DFT results

Within PBE+D3, Li₂SnGeN₂O₂ (Pc) (remark: doubtful: it includes the strain energy of another functional's geometry) is found to have an alloy formation enthalpy from the Pca21 parent compounds LiSnNO and LiGeNO of 9.767 meV/atom.